Q: What does ωB97X-D3(BJ) give for the transition state of the gas-phase ligand exchange Cu(acac)2 + AlH3 → CuH(acac) + AlH2(acac) (doublet path, step 2 of 2; acac: acetylacetonate)?
A: The Al–O separation for the bond created by the reaction is 1.85 Å and the Mayer bond order of the Al–O bond formed in the reaction is 0.85.